Compound  Space group  System  Functional  Remark  DOS within ~0.2 eV of EF [states/eV per atom]
Zr5Al  Cmmm  -  r²SCAN  doubtful: the average over energy may be far from the value at the Fermi level itself, and can even change the other way  1.031
Ba2CuAuO4  P4/mmm, no. 123  (100)-plane biaxial strain: -1%  GGA-PBEsol  doubtful  0.634